{"compound": "Sr10Pd", "space_group": "C2/m, #12", "method": "DFT (r2SCAN)", "net moment [μB/atom]": 0.0}
{"compound": "HfTa5Ru6", "space_group": "Cmmm, #65", "method": "DFT (r2SCAN)", "field gradient Vzz (Hf) [×10²¹ V/m²]": 2.98, "field gradient's asymmetry (Hf)": 0.93, "quadrupole coupling size (Hf) [MHz]": 243, "highest NQR line (Hf) [MHz]": 47.2}